DFT results

Crystal & System & Theory & Remark & Result \\
\hline
elementary step BHN(C(CH3)(NCH3))(CH3)* → BH* + Me-amd* on the (111) surface of iridium & Me-amd: N,N'-dimethylacetamidinate & harmonic transition-state theory on rev-vdW-DF2 & this method missed its lab check on barriers & log10 of the forward rate constant in s⁻¹ at 200 °C 8.2; log10 of the forward rate constant in s⁻¹ at 300 °C 9.4; log10 of the forward rate constant in s⁻¹ at 400 °C 10.2; log10 of the reverse rate coefficient in s⁻¹ per surface site at 300 °C, for unit coverages of the reacting species 8.5 \\
amorphous Al2O3 with 7.2 OH/nm² & reaction O-H* + Mo(MeCp)(CO)2(NO) → O-Mo(CO)2(NO)* + MeCpH (Mo(MeCp)(CO)2(NO) = dicarbonyl(methylcyclopentadienyl)(nitrosyl)molybdenum) at a full inhibitor layer of bis(dimethylamino)dimethylsilane (bound by SiMe2(NMe2)2 + H* → SiC4H12N* + C2H7N; 1.8 per nm²), 1.11 nm² cell, gas at 10 Pa & transition-state theory on rev-vdW-DF2//r2SCAN+rVV10 & not checked against measurements; an unconfirmed saddle; one patch of a glass that a learned potential made; the slab has a lower form; with estimated vibrations & log10 of the first-order rate constant for reaction of the adsorbed species, in s⁻¹, at 250 °C -10.1 \\
an O vacancy in amorphous In-Ga-Zn oxide (In:Ga:Zn = 3:1:1) & 168-atom sample no. 5, Fermi level at the conduction band minimum, against ½O2 & r2SCAN meta-GGA & a learned potential made the glass; not checked against measurements & formation energy E^f[X^q] of the lowest-energy site, q = +2 1.93 eV; formation energy E^f[X^q] of the lowest-energy site, q = 0 2.63 eV \\
amorphous indium gallium zinc oxide with an atomic ratio of In:Ga:Zn = 4:2:3 & O atom (bonded to 4 In; 2.74 Å from the defect) at interstitial H (charge -1; as a hydroxyl; nearest metals Zn at 2.5 Å, In at 2.5 Å, In at 2.5 Å, In at 2.7 Å and Zn at 2.9 Å) & r2SCAN meta-GGA & not checked against measurements; a learned potential made the glass; it may ionize in a larger cell; metals trap two of the electrons, and in HSE06 such forms are almost never as stable as charge +1; without the cell's charged background, about 0.2 eV higher per unit of positive charge; with the core hole its sign may differ & O 1s BE shift (initial state only) vs. mean O BE of the defect-free film 0.09 eV; initial-state ΔBE(O 1s) vs. the same atom without the defect -0.15 eV \\
CO2 adsorbed on α-cristobalite SiO2(101) with 4.9 × 10¹⁴ single silanols per cm² & coverage 0.61 per nm², intact & r2SCAN+rVV10 & - & net Bader charge of the adsorbate 0.00 e; vacuum energy level shift on adsorption -0.17 eV \\
Sr impurity replacing Hf at the 180° DW on (010) in the polar o-phase (Pca2_1) of HfO2 & with the tetragonal pattern reversed and the polar layers in register, which is locally Pbca, charge -2, defect at (0, 0, 0) of the non-polar parent's cell, one defect per 106 Å² of wall & LDA on r2SCAN+rVV10 geometries & not checked against measurements; uncorrected for its images' field, which can attract the wall & defect–domain-wall binding energy (positive = attractive) 0.096 eV; absolute difference in defect energy between the two domains 0.000 eV \\
surface decomposition of CH2CHCH* to CHCHCH* + H* on the Si termination of CoSi2(111) & - & optB88-vdW//rev-vdW-DF2 & not checked against measurements & ΔE of reaction with adsorbates at infinite separation 0.13 eV \\
the gas-phase dissociative electron attachment e⁻ + MoFCl3 → MoCl3 + F⁻ & - & PBE0-D3(BJ)//ωB97X-D3(BJ) & not checked against measurements & thermodynamic threshold energy at 0 K 1.34 eV \\